Simulation summary

Q: What does r²SCAN+rVV10 give for a 180° domain wall of (010) orientation in HfO2 in its polar orthorhombic Pca2_1 structure (with polar layers in register and the tetragonal pattern intact, strained -3% biaxially in the plane normal to the polar axis) (remark: not checked against measurements)?
A: The calculated electronic band gap (of a single domain, on the supercell's k-mesh) is 4.90 eV, the calculated electronic band gap (with the walls, on the supercell's k-mesh) is 4.80 eV, the upward shift of the valence band top from its single-domain position is 0.14 eV and the conduction band offset relative to a single domain is 0.04 eV.